Calculated properties

Q: What does r2SCAN give for Zr₇MnCo₁₂ZnInSn₆ in #44?
A: The ΔEf is -0.3 eV atom⁻¹.

Q: What does HSE06 give for Li₄Mo₃CrSi₄B₄P₁₆ in #160?
A: The mean atomic volume is 15 Å^3/atom.